Calculated properties

According to r2SCAN meta-GGA, ThRhSb (F-43m) has a net magnetic moment μ of 0.00 μB per atom.